- Al2CaBaO5 [Cm], fixed SrCaAl2O5 cell: DFT-PBEsol me* 0.49 mₑ